Within DFT (LDA), the (110) surface of MoIr3Al2 [P4/mmm] (6.1 Å film) (remark: doubtful: it includes the strain energy of another functional's geometry) is found to have a γ_surf of 2.98 J m-2.